[HSE06-D3(BJ)//r²SCAN+rVV10] amorphous HfO2 with 6.7 OH/nm², reaction O-H* + Hf(NMe2)4 → O-Hf(NMe2)3* + HNMe2 (Hf(NMe2)4 = tetrakis(dimethylamido)hafnium) at a full inhibitor layer of CF3C2H4SH (bound by CF3C2H4SH + OH* → C3H4SF3* + H2O; 3.3 per nm²), 1.19 nm² surface unit cell (remark: not checked against measurements; an unconfirmed saddle; one patch of a glass that a learned potential made): ETS relative to the separated reactants = -0.08 eV, barrier height measured from the adsorbed state = 0.73 eV, change in transition-state energy due to the inhibitor (inhibited − uninhibited, most favorable site on each) = 1.97 eV